Computed values

| Compound | Space group | Method | Formation energy [eV per atom] | experiment |
|---|---|---|---|---|
| trigonal CuRh3Ti2 | P-3m1, #164 | r2SCAN | -0.7 | - |
| hexagonal tantalum(III) nitride (TaN) | P-62m, #189 | r2SCAN | -1.4 | TaN (B35 type, P6/mmm): formation enthalpy = -59 kcal/mol (298 K) |